AlH3Cl adsorbed on Al/Cu-terminated θ-CuAl2(101) by rev-vdW-DF2 (remark: some starts fell apart, so it may be short-lived) => minimum adsorbate–surface Al–Cu distance 2.49 Å, shortest bond from adsorbate Al to surface Al 2.94 Å, minimum adsorbate–surface Cl–Al distance 2.38 Å, minimum adsorbate–surface H–Cu distance 1.61 Å, minimum adsorbate–surface H–Al distance 1.81 Å, r(Al–Cl) within the adsorbate 2.32 Å